First-principles data

We ran r2SCAN on a suspended (111)-oriented film, 1.78 nm in thickness, of OsSi (Pm-3m, no. 221) (21 atomic planes, both outermost planes Si, [10-1] transport at 300 K, from projections onto atom-centered spheres) and found that its proportion of the total ballistic conductance G<sub>bal</sub> in atomic plane 1 from the top (a plane of silicon) is 2.1 %, its proportion of the total ballistic conductance G<sub>bal</sub> in atomic plane 2 from the top (a plane of osmium) is 12.3 %, its proportion of the total ballistic conductance G<sub>bal</sub> in atomic plane 3 from the top (a plane of silicon) is 2.0 %, its proportion of the total ballistic conductance G<sub>bal</sub> in atomic plane 4 from the top (a plane of osmium) is 7.9 %, its proportion of the total ballistic conductance G<sub>bal</sub> in atomic plane 5 from the top (a plane of silicon) is 1.6 % and its proportion of the total ballistic conductance G<sub>bal</sub> in atomic plane 6 from the top (a plane of osmium) is 6.4 %. When a suspended (111)-oriented film, 1.19 nm in thickness, of Au (Fm-3m, no. 225) (5 atomic planes, ordered array of 6.8 N adatoms per nm² on the upper surface, at 300 K, current flow in the [10-1] direction, resolved by projecting onto atom-centered spheres) is calculated with r2SCAN (remark: the adsorbed layer is unstable against desorbing as molecules), the G<sub>ads</sub>/G<sub>total</sub> (ballistic, adsorbed N) is 9.4 %, the ballistic conductance projected onto layer 1 from the top, normalized to the total is 18.1 %, the ballistic conductance projected onto layer 2 from the top, normalized to the total is 14.9 %, the ballistic conductance projected onto layer 3 from the top, normalized to the total is 19.9 %, the ballistic conductance projected onto layer 4 from the top, normalized to the total is 18.7 % and the ballistic conductance projected onto layer 5 from the top, normalized to the total is 19.0 %. When a suspended (10-10)-oriented film, 3 nm in thickness, of Pd<sub>2</sub>Al<sub>3</sub> (P-3m1, no. 164) (25 atomic planes, both outermost planes Al, [1-210] transport at 300 K, from projections onto atom-centered spheres) is calculated with r2SCAN, the proportion of the total ballistic conductance G<sub>bal</sub> in atomic plane 13 from the top (a plane of aluminum) is 0.9 %. When a free-standing 4.09 nm thick (110) film of WSi2 (I4/mmm) (18 atomic layers, 300 K, current along [1-1-1], by projection on atomic spheres) is calculated with r2SCAN, the fraction of the ballistic conductance carried by layer 7 from the top (W/Si) is 3.2 %, the fraction of the ballistic conductance carried by layer 8 from the top (W/Si) is 3.4 %, the fraction of the ballistic conductance carried by layer 9 from the top (W/Si) is 3.6 %, the fraction of the ballistic conductance carried by layer 10 from the top (W/Si) is 3.6 %, the fraction of the ballistic conductance carried by layer 11 from the top (W/Si) is 3.4 % and the fraction of the ballistic conductance carried by layer 12 from the top (W/Si) is 3.2 %.